When grossite (CaAl4O7) (element: Al) is calculated with r2SCAN-L, the change of ²⁷Al's mean shielding with volume is 0.88 ppm per % and the largest span of ²⁷Al's shielding is 58 ppm. We ran r2SCAN-L on LiMgAlH6 (P321) (element: Al) and found that its change of ²⁷Al's mean shielding with volume is 0.58 ppm per % and its largest span of ²⁷Al's shielding is 19 ppm.